First-principles data

formula	symmetry	case	functional	result
B4N3As	P3m1, trigonal	C(N) center (site 2 of 3), x_C = 16.7%	LDA	DOS near EF (about ±0.4 eV) 0.092 states/eV per atom
argutite (germanium oxide)	-	(100) surface, 6.7-Å-thick slab	HSE06	E_vac − E_VBM 9.69 eV
C54 titanium disilicide	-	As(Si) center, biaxial ε∥ = +1% on (001), doping level 1/24	PBE	substitution energy -0.02 eV
iridium dioxide(110)	Pa-3, cubic	8.6-Å-thick slab	PBEsol	surface energy 2.24 J m⁻²
CaMnSi	P4/nmm, tetragonal	Ge(Si) center, 1 of 8 replaced	LDA	DOS near EF (about ±0.4 eV) 0.720 states/eV per atom; spin polarization near the Fermi level -23.75 %; cell spin magnetic moment 16.8 Bohr magnetons; highest spin magnetic moment among all atomic sites 2.449 Bohr magnetons
PbSnS2(010)	Amm2, orthorhombic	4.1-Å-thick slab	r2SCAN	electron affinity (EA) 3.56 eV
B2PN	P-4m2, tetragonal	Se(P) center, 1 of 8 replaced	B3LYP	calculated highest occupied to lowest unoccupied eigenvalue gap 0.000 eV
SnPtSe4	P-3m1, trigonal	In(Sn) center, 1 of 4 replaced	LDA	DOS near EF (about ±0.4 eV) 0.212 states/eV per atom